| crystal | space group | theory | remark | mixing enthalpy with respect to P2/c TiCl₄ and P2/c ZrCl₄ [meV/atom] |
|---|---|---|---|---|
| Cl₈TiZr | P2 | PBE+D2 | doubtful: it includes the strain energy of another functional's geometry | 1.758 |